DFT results

Crystal & Symmetry & Case & Theory & Result \\
\hline
rhombohedral ordered Ta$_{0.5}$Nb$_{0.5}$W$_{2.5}$Mo$_{0.5}$ & R3m & +1.6% equibiaxial strain in (0001) & SevenNet-l3i5 (machine-learned potential) & total energy per atom referenced to zero strain 8.415 meV atom⁻¹; average in-plane stress (σ$_{xx}$ + σ$_{yy}$)/2 (tensile > 0) 5.058 GPa \\
monoclinic Ca$_5$CdO$_6$ & Cm & uniaxially strained by -0.75% along [100] & PBEsol & total energy per atom referenced to zero strain 0.321 meV atom⁻¹; longitudinal stress in uniaxial tension (+) or compression (−) -0.878 GPa \\
cubic Cs3AlF6 & Fm-3m & +1% uniaxial strain along [111] & r²SCAN & total energy per atom referenced to zero strain 0.095 meV atom⁻¹; longitudinal stress in uniaxial tension (+) or compression (−) 0.142 GPa \\
orthorhombic ordered W$_{0.75}$Mo$_{0.25}$Ge$_{0.25}$Si$_{1.75}$ & Pmm2 & shear strain of +0.75% between the [001] and [010] directions & PET-MAD-S 1.6 (machine-learned potential) & total energy per atom referenced to zero strain 0.395 meV atom⁻¹; τ 1.271 GPa \\
BAlSb2 & R3m & +0.5% biaxial strain in the (0001) plane & PBE & total energy per atom referenced to zero strain 0.500 meV atom⁻¹; average in-plane stress (σ$_{xx}$ + σ$_{yy}$)/2 (tensile > 0) 0.646 GPa \\
2H-Si$_{0.5}$Ge$_{0.5}$ & - & uniaxially strained by -3% along [11$\bar{2}$0] & PET-OMAD-S (machine-learned potential) & total energy per atom referenced to zero strain 8.043 meV atom⁻¹; longitudinal stress in uniaxial tension (+) or compression (−) -4.063 GPa \\
orthorhombic ordered Mg$_{0.75}$Zn$_{0.25}$Te & Cmmm & uniaxially strained by -1.5% along [001] & PBEsol & total energy per atom referenced to zero strain 1.396 meV atom⁻¹; longitudinal stress in uniaxial tension (+) or compression (−) -1.167 GPa \\
W2Mo2S3Se5 & P3m1 & +1.5% biaxial strain in the (0001) plane & PET-OMat-S+D3(BJ) (machine-learned potential) & total energy per atom referenced to zero strain 6.230 meV atom⁻¹; average in-plane stress (σ$_{xx}$ + σ$_{yy}$)/2 (tensile > 0) 3.444 GPa \\
monoclinic ordered Sn$_{1.5}$Ge$_{0.5}$SiN$_4$ & Pm & +2% equibiaxial strain in (001) & PBEsol & total energy per atom referenced to zero strain 6.002 meV atom⁻¹; average in-plane stress (σ$_{xx}$ + σ$_{yy}$)/2 (tensile > 0) 3.667 GPa \\
orthorhombic ordered AlP$_{0.25}$As$_{0.5}$Sb$_{0.25}$ & Pmm2 & uniaxially strained by +2.4% along [100] & rSCAN & total energy per atom referenced to zero strain 4.590 meV atom⁻¹; longitudinal stress in uniaxial tension (+) or compression (−) 2.570 GPa \\
Ga2AlP3 & P3m1 & -1.2% uniaxial strain along [1-100] & PBEsol & total energy per atom referenced to zero strain 1.206 meV atom⁻¹; longitudinal stress in uniaxial tension (+) or compression (−) -1.587 GPa \\
Sn2S3Se & P3m1 & -1% biaxial strain in the (0001) plane & PBE+D3(BJ) & total energy per atom referenced to zero strain 2.167 meV atom⁻¹; average in-plane stress (σ$_{xx}$ + σ$_{yy}$)/2 (tensile > 0) -1.468 GPa \\